Formula; Symmetry; Method; Remark; Formation energy [eV per atom]
CrMoSi2C4; P3m1; DFT-r2SCAN; doubtful: it includes the strain energy of another functional's geometry; 0.10